First-principles data

Nb9Ni2Pt16 intermetallic [C2/m], dopant pair: middle by DFT (r2SCAN) => shortest Ni–Ni distance 3.966 angstrom
copper aluminum nickel oxide (Cu4Al7NiO16) [Cmm2], two dopants in close proximity by DFT (r2SCAN) (remark: doubtful) => shortest Ni–Ni distance 2.933 angstrom
W4NiIr5Co6 [Pmm2], middle pair by DFT (r2SCAN) => shortest Ni–Ni distance 4.260 angstrom
La4Pt2Pd6Al7Ni [Amm2], middle pair by DFT (r2SCAN) => shortest Ni–Ni distance 4.339 angstrom
Sr2NiPt5Ga8 intermetallic [I4/mmm], two dopants in close proximity by DFT (r2SCAN) => shortest Ni–Ni distance 2.509 angstrom